According to ωB97M-V//ωB97X-D3(BJ), the Mg(NCO)⁻ + Cl dissociation channel of isolated MgCl(NCO)⁻ (remark: not checked against measurements) has a dissociation energy at 0 K of 4.18 eV.
According to ωB97M-V//ωB97X-D3(BJ), loss of C$_{2}$H$_{5}$ from gas-phase CF$_{3}$CH$_{2}$CH$_{3}$⁺ to form CF$_{3}$⁺ (parent molecule: 1,1,1-trifluoropropane) (remark: not checked against measurements) has a dissociation energy at 0 K of 1.77 eV.
According to ωB97M-V//ωB97X-D3(BJ), the gas-phase dissociation SiH2(OMe2)⁻ (in loosely held pieces) → SiH(OMe2) + H⁻ (remark: not checked against measurements) has a dissociation energy at 0 K of 2.97 eV.
At the ωB97M-V//ωB97X-D3(BJ) level, cleavage of free ReO(OH)⁺ into Re(OH) and O with the charge retained on the O fragment (remark: not checked against measurements) shows a dissociation energy at 0 K of 11.77 eV.
At the ωB97M-V//ωB97X-D3(BJ) level, the gas-phase dissociation LaCl2I⁺ → LaCl2 + I⁺ (remark: not checked against measurements; includes a large, rough spin-orbit shift) shows a dissociation energy at 0 K of 5.11 eV.
According to ωB97M-V//ωB97X-D3(BJ), the gas-phase dissociation SnCl(OEt)⁺ → Sn(OEt)⁺ + Cl (remark: not checked against measurements) has a dissociation energy at 0 K of 1.37 eV.
At the ωB97M-V//ωB97X-D3(BJ) level, the gas-phase dissociation CH2NH2⁺ → NH2⁺ + CH2 (parent molecule: aminomethyl radical) (remark: not checked against measurements) shows a dissociation energy at 0 K of 9.27 eV.
At the ωB97M-V//ωB97X-D3(BJ) level, the breakup of the free negative ion BOBr⁻ into BO and Br⁻ fragments (remark: not checked against measurements) shows a dissociation energy at 0 K of 1.56 eV.
According to ωB97M-V//ωB97X-D3(BJ), the breakup of the free negative ion SiFBr$_{2}$I⁻ into SiBr$_{2}$I and F⁻ fragments (remark: not checked against measurements) has a dissociation energy at 0 K of 4.33 eV.
At the ωB97M-V//ωB97X-D3(BJ) level, the gas-phase dissociation WCl5(NH2)⁻ → WCl4(NH2)⁻ + Cl (remark: not checked against measurements; far from the other functionals) shows a dissociation energy at 0 K of 2.61 eV.
According to ωB97M-V//ωB97X-D3(BJ), the gas-phase dissociation Y(OMe)⁺ → Y⁺ + OCH3 (remark: not checked against measurements; a ground state's spin is unsure; spin-contaminated) has a dissociation energy at 0 K of 5.18 eV.
According to ωB97M-V//ωB97X-D3(BJ), the gas-phase dissociation TaF4(NHMe)⁻ → TaF4 + NHMe⁻ (remark: not checked against measurements) has a dissociation energy at 0 K of 4.41 eV.
According to ωB97M-V//ωB97X-D3(BJ), the gas-phase dissociation As(vinyl)⁻ → As + C2H3⁻ (remark: not checked against measurements) has a dissociation energy at 0 K of 3.21 eV.
At the ωB97M-V//ωB97X-D3(BJ) level, the gas-phase dissociation Mg(NEt2)(OH)⁺ → Mg(OH) + NEt2⁺ (rearranged) (remark: not checked against measurements) shows a dissociation energy at 0 K of 0.96 eV.
At the ωB97M-V//ωB97X-D3(BJ) level, the gas-phase dissociation AlCpH2⁺ → AlH2 + Cp⁺ (remark: not checked against measurements) shows a dissociation energy at 0 K of 3.58 eV.
At the ωB97M-V//ωB97X-D3(BJ) level, the gas-phase dissociation SnMe(OMe)2⁺ → SnMe(OMe) + OCH3⁺ (rearranged) (remark: not checked against measurements) shows a dissociation energy at 0 K of 1.93 eV.